{"formula": "structure no. 507383 of silicon incorporating 2 platinum and 2 hydrogen with no host atoms removed", "xc": "r²SCAN", "energy from the start [eV]": -1.83}